Crystal & Space group & Case & Functional & Remark & Result \\
\hline
PtGaGe & #216 & - & DFT (r2SCAN) & - & density of states within about 0.4 eV of the Fermi level 0.299 states/eV per atom \\
LaAuO2 & #194 & - & OFR2 & - & volume 19.0 Å³ per atom \\
Ca2P & #58 & - & DFT (PBEsol) & - & density of states within about 0.2 eV of the Fermi level 0.916 states/eV per atom; Drude plasma energy (mean over directions) 2.421 eV; resistivity times mean free path, ρλ (mean over directions) 22.93 10⁻¹⁶ Ω m² \\
BClBrI & P21/m & at 1 GPa & HSE06+BSE & - & binding energy of the lowest direct exciton 2.027 eV; energy of the lowest bright exciton 3.425 eV \\
SbInF6 & #148 & - & WC & - & energy of formation -2.36 eV per atom \\
CsGaSe2 & C2/c & - & hybrid DFT (HSE06) & - & computed band gap 3.51 eV \\
ordered In0.4Al0.6Sb0.8As0.2 & #160 & - & PET-OMAD-S (machine-learned potential) & - & bulk modulus 49 GPa \\
LuWN3 & #40 & - & DFT (r2SCAN) & - & energy of formation -1.16 eV per atom \\
MgCd2Be2Te5 & #119 & [001]–[110] shear strain: +3.38% & DFT (r2SCAN) & - & computed smallest direct gap 2.079 eV \\
InGeCrF6 & P3 & -1.5% uniaxial strain along [11-20] & hybrid DFT (HSE06) & - & computed band gap 3.50 eV \\
NbSbO5 & #85 & - & DFT (PBEsol) & doubtful: two programs disagree under PBEsol & mean lattice thermal conductivity at 300 K 3.691 W/(m K); lattice thermal conductivity across the c axis at 300 K 3.729 W/(m K); lattice thermal conductivity along the c axis at 300 K 3.615 W/(m K); mean lattice thermal conductivity at 300 K with a single isotope of each element 3.695 W/(m K); birefringence (extraordinary less ordinary index) -0.051 \\
Fe3MnB2 & #42 & - & hybrid DFT (HSE06) & - & net moment 1.86 μB per atom \\
SrCdSn & #186 & - & DFT (PBEsol) & - & density of states within about 0.2 eV of the Fermi level 0.105 states/eV per atom \\
Ba2Pt3Ga & #25 & - & DFT (r2SCAN) & - & elastic Debye temperature 173.2 K \\
half-Heusler VFeSb & - & -2.4% (001) biaxial strain & DFT (PBEsol) & - & energy relative to the unstrained cell 20.30 meV/atom; mean in-plane stress, positive in tension -8.896 GPa \\
1T-chromium ditelluride & #164 & - & BEEF-vdW & - & energy of formation -0.19 eV per atom \\